Computed values

Crystal & Space group & System & Theory & Result \\
\hline
C$_{24}$H$_{30}$N$_{4}$O$_{6}$P$_{2}$ & P-1 & - & r2SCAN+rVV10 & VB1–VB2 splitting 0.00 eV \\
Pt$_{9}$AgSn$_{2}$ & P4/mmm & - & r²SCAN & plasma frequency ω$_{p}$ 3.91 eV; √⟨v_F²⟩ 3.40 ×10⁵ m/s; ρ$_{0}$ × λ 12.1 ×10⁻¹⁶ Ω m²; minimum plasma frequency 3.07 eV; largest principal plasma frequency 4.27 eV; ρλ product along the best axis 10.6 ×10⁻¹⁶ Ω m² \\
Ra$_{2}$Sr$_{2}$Sb$_{2}$O & I4/mmm & - & r2SCAN+rVV10 & formation energy -1.81 eV/atom \\
Sc6BiAs2Te3 & C2/m & - & r²SCAN & Sc 3d PDOS at E$_{F}$ (states/eV/Sc atom) 0.69; Bi 6s PDOS at E$_{F}$ (states/eV/Bi atom) 0.005; Bi 6p PDOS at E$_{F}$ (states/eV/Bi atom) 0.079; As 4s PDOS at E$_{F}$ (states/eV/As atom) 0.003; As 4p PDOS at E$_{F}$ (states/eV/As atom) 0.030; Te 5s PDOS at E$_{F}$ (states/eV/Te atom) 0.002 \\
CaGe$_{4}$O$_{9}$ & C2 & - & r²SCAN & bulk-to-shear modulus ratio 2.30; compressional wave velocity 6.57 km/s; transverse acoustic velocity 3.45 km/s; mean sound velocity v$_{m}$ 3.86 km/s; Debye temperature (Θ$_{D}$) 500 K; minimum lattice thermal conductivity κ$_{min}$ 1.4 W/(m K) \\
Ni2MnSi & Fm-3m & - & r²SCAN & magnetic moment on the nickel atom 0.33 μ_B; magnetic moment on the manganese atom 3.58 μ_B \\
PtUSe4 & P2/m & - & r2SCAN+rVV10 & U spin moment magnitude (with SOC) 1.51 μ_B \\
Pd$_{3}$PtIn$_{4}$ & R3 & - & r²SCAN & hyperbolic window width 0.00 eV; absorptive part ε$_{2}$ of the interband dielectric function averaged from 800 to 2500 nm 36 \\
AgOs2O2Br6 & Cm & - & r2SCAN+rVV10 & lightness (L*) 64; CIE a* -2; color parameter b* 3; chroma C* 4 \\
Li$_{2}$TaNbO$_{4}$ & P-6m2 & - & r2SCAN + SOC & r²SCAN bandgap including SOC 1.64 eV \\
CaPd$_{5}$Bi$_{2}$ & Immm & - & r²SCAN & average Bader charge of Ca 1.39 e; average Bader charge of Pd -0.46 e; average Bader charge of Bi 0.46 e \\
Pu$_{3}$Br$_{3}$Cl$_{4}$ & I-43d & - & r2SCAN+U & mean atomic volume 28.2 Å^3/atom \\
Ag$_{3}$SeF$_{2}$ & Immm & - & r²SCAN & mean atomic volume 16.8 Å^3/atom \\
AcMoO3 & Imma & - & r2SCAN+U & main component V$_{zz}$ of the EFG tensor at Ac -26.4 ×10²¹ V/m²; (V$_{xx}$ − V$_{yy}$)/V$_{zz}$ at the Ac site 0.87; main component V$_{zz}$ of the EFG tensor at Mo -1.45 ×10²¹ V/m²; (V$_{xx}$ − V$_{yy}$)/V$_{zz}$ at the Mo site 0.04; magnitude of the Mo quadrupole coupling constant 0.770 MHz; maximum molybdenum nuclear quadrupole resonance (NQR) frequency 0.231 MHz \\
K$_{2}$Y$_{4}$Cu$_{4}$S$_{9}$ & C2/m & - & r²SCAN & minimum Cu–S interatomic distance 2.33 Å; minimum Y–S interatomic distance 2.67 Å; minimum K–S interatomic distance 3.14 Å \\
LaHfNbIr$_{2}$ & I-4m2 & - & r²SCAN & formation energy -0.78 eV/atom \\
BaAg2F4 & I41/a & - & r²SCAN & bulk-to-shear modulus ratio 4.33; compressional wave velocity 3.03 km/s; transverse acoustic velocity 1.27 km/s; mean sound velocity v$_{m}$ 1.44 km/s; Debye temperature (Θ$_{D}$) 165 K; minimum lattice thermal conductivity κ$_{min}$ 0.46 W/(m K) \\
Li$_{3}$CuNp$_{2}$Se$_{6}$ & C2/m & - & r²SCAN & mean Li Bader volume 4.0 Å^3; mean Cu Bader volume 14.3 Å^3; mean Np Bader volume 19.9 Å^3; mean Se Bader volume 33.4 Å^3 \\
C$_{24}$H$_{16}$N$_{2}$ & Cm & - & r2SCAN+rVV10 & bulk modulus K 14 GPa \\
orthorhombic ZrRuP & - & - & r²SCAN & lightness (L*) 76; CIE a* 4; color parameter b* 1; chroma C* 4 \\
ordered CaIn$_{0.5}$Ga$_{0.5}$ & Fm-3m & - & r²SCAN & R(450 nm) 55 %; R(550 nm) 62 %; R(633 nm) 72 %; R(650 nm) 72 % \\
MgAg$_{3}$Al$_{3}$ & R-3 & - & r²SCAN & Ag 4d PDOS at E$_{F}$ (states/eV/Ag atom) 0.048; Al 3p PDOS at E$_{F}$ (states/eV/Al atom) 0.36 \\
LaPtAl$_{3}$ & Pnma & - & r²SCAN & interband ε$_{2}$ at 0.5 eV 51; interband ε$_{2}$ at 0.75 eV 39; interband ε$_{2}$ at 1 eV 26; interband ε$_{2}$ at 1.25 eV 20; interband ε$_{2}$ at 1.5 eV 20; interband ε$_{2}$ at 2 eV 20 \\
Te$_{2}$Se & R3m & - & r2SCAN+rVV10 & bulk modulus K 28 GPa \\
spinel Er$_{2}$MgSe$_{4}$ & - & - & r2SCAN+rVV10 & electron DOS mass m$_{de}$ 0.38 m_e; effective density of states in the conduction band at 300 K 5.9e+18 cm⁻³; energy separation between the two lowest conduction bands 0.51 eV; valence-band hole effective mass 0.95 m_e; m*$_{DOS}$,h 2.2 m_e; effective density of states in the valence band at 300 K 8.2e+19 cm⁻³ \\
CaIr4In2Sn4 & I-42m & 193Ir Mössbauer spectrum & r²SCAN & iridium isomer shift referenced to metallic iridium -0.67 mm/s \\
Ag2CuF6 & P21/c & - & r2SCAN+U & minimum Cu–F interatomic distance 1.91 Å; minimum Ag–F interatomic distance 2.08 Å \\
CaNi$_{4}$Ir$_{2}$ & I4/mmm & - & r²SCAN & D(E$_{F}$) 0.69 per eV per atom \\
ThPa$_{3}$O$_{8}$ & R-3m & - & HSE & computed smallest direct band-gap energy E$_{g}$,dir 1.59 eV \\
K$_{3}$Ge$_{2}$I$_{7}$ & I4/mmm & - & r2SCAN+rVV10 & formation energy -0.94 eV/atom \\
C$_{13}$H$_{16}$N$_{2}$O$_{2}$S & P-1 & - & r2SCAN+rVV10 & average Bader charge of C 0.26 e; average Bader charge of H 0.11 e; average Bader charge of O -1.22 e; average Bader charge of N -1.33 e; average Bader charge of S 0.04 e \\
Sr$_{2}$Fe$_{2}$O$_{5}$ & Pbam & - & r2SCAN+U & electron DOS mass m$_{de}$ 8.1 m_e; effective density of states in the conduction band at 300 K 5.8e+20 cm⁻³; splitting between the lowest CB and the next like-spin CB 0.00 eV; valence-band hole effective mass 3.7 m_e; m*$_{DOS}$,h 4.7 m_e; effective density of states in the valence band at 300 K 2.6e+20 cm⁻³ \\